PBEsol run on SiO₂(101) (α-cristobalite, 4.9 single silanols/nm²), band of the bend of OH bonded to Hf and Si (one mode per cell) at the reacting site after the step O-HfCl3* + H → O-HfCl2* + HCl (earlier: HfCl4 binds at O-H and loses Cl as HCl), 1.6 nm² cell (remark: such values missed their lab check in r2SCAN+rVV10; the product may have lower forms) finished: harmonic normal-mode frequency = 1079 1/cm
rev-vdW-DF2 run on bare Mo(110), band of the rock of CH3 bonded to three Mo (mixed with the symmetric Mo-C stretch of CH3 bonded to three Mo; the lower in wavenumber of 2 such; one mode per cell) at the reacting site after the step NMe2* → NMe* + CH3* (earlier: NMe2 is adsorbed alone), 1.1 nm² cell (remark: such values missed their lab check in r2SCAN+rVV10; the product may have lower forms) finished: harmonic normal-mode frequency = 452 1/cm
rev-vdW-DF2 run on 4H-SiC(0001) slab with one OH adsorbed on every first-layer Si atom, band of the Si-O stretch of OH bonded to Si (the lower in wavenumber of 2 such; 11 modes per cell), 1.0 nm² cell (remark: an idealized termination) finished: intensity-weighted average harmonic wavenumber = 819 1/cm
rev-vdW-DF2 run on β-Si₃N₄(0001) with NH₂ and NH coverages of 6.0 and 6.0 nm⁻², band of the bend of NH bonded to two Si (2 modes per cell) at the reacting site before the step N-H* + SiHCl3 → N-SiHCl2* + HCl, 1.5 nm² cell (remark: such values missed their lab check in r2SCAN+rVV10) finished: intensity-weighted average harmonic wavenumber = 1185 1/cm
PBEsol run on amorphous InGaZnO4 with 6.9 OH per nm², band of the Ga-O stretch of OH bonded to Ga (one mode per cell) at the reacting site before the step O-SiH3* + H2O → O-SiH2(OH)* + H2 (earlier: SiH3(NiPr2) binds at O-H and loses NiPr2 as HNiPr2), 1.2 nm² cell (remark: such values missed their lab check in r2SCAN+rVV10; one small patch, and a learned potential made the glass) finished: harmonic normal-mode frequency = 594 1/cm
rev-vdW-DF2 run on Si(100)-(2×1), with one NH2 and one H on each dimer, and every NH2 on the same side of the row, band of the symmetric Si-N stretch of NH bonded to two Si (mixed with the rock of CH3 bonded to Si; Si-C stretch of CH3 bonded to Si; one mode per cell) at the reacting site after the step N-H* + SiMe3(NMe2) → N-SiMe3* + HNMe2, 1.2 nm² cell (remark: the product may have lower forms) finished: harmonic normal-mode frequency = 653 1/cm
PBEsol at r2SCAN's lattice run on HfO2 (space group Pca21), C on O's site next to Si on Hf's site, charge +4, at a 4-fold site of O, C1 symmetry, local vibrational mode: the 3rd highest of 5 (remark: its lab check passed, but had no case like this) finished: mode frequency (harmonic) = 876 1/cm
r²SCAN run on InP, substitutional nitrogen on the phosphorus site next to a phosphorus-on-indium antisite defect, charge 0, C3v symmetry, local vibrational mode: the 3rd highest of 7 found about its light atoms (remark: further local modes may be missing) finished: mode frequency (harmonic) = 365 1/cm, harmonic vibrational frequency (64-site supercell, single k-point) = 365 1/cm